MgPdZn in Amm2, orthorhombic | DFT (r2SCAN) | volume: 15.3 Å³ per atom
Cu₂TlGaS₄ in I4̄, tetragonal | hybrid DFT (HSE06) | formation energy: -0.50 eV per atom